Calculated properties

compound, system, method, remark, result
the aqueous cleavage of the Si-N bond of Si(NHSiH3)2F-NHSiH3 (a cluster model of silicon nitride) by HF with H3O⁺, "3 further explicit waters, etchant at 1 mol/L, its parts already together, associative path", DLPNO-CCSD(T)/CBS//B3LYP-D4 plus ωB97M-V/SMD solvation, this method missed its lab check, "ΔGRC relative to isolated reactants (T = 25 °C) 20.5 kJ/mol; ΔG_TS1 relative to the sum of the isolated reactants (Si–F bond making, T = 25 °C) 32.3 kJ/mol; ΔG of the first intermediate (adduct) vs. separated reactants at 25 °C -10.9 kJ/mol; G_rel of intermediate 2 (adduct, 25 °C, reference: reactants at infinite separation) -11.7 kJ/mol; Gibbs free energy of the second transition state (H transfer) relative to the separated reactants at 25 °C -10.8 kJ/mol; G(INT3, adduct) − G(separated reactants) at 25 °C -29.0 kJ/mol"
clean Si(100)-p(2×2) with buckled dimers, "C atom (bonded to 3 H and N; one of 8 alike) of intact adsorbed Sn(NMe2)4, adsorbed at an areal density of 0.85/nm²", HSE06 ΔSCF on r²SCAN+rVV10 geometries, "its lab check passed, but had no case like this; at best metastable, as a reacted form is lower", "C 1s binding energy (referenced to the vacuum level of the adsorbate-free surface, calibrated to one measured line) 290.27 eV"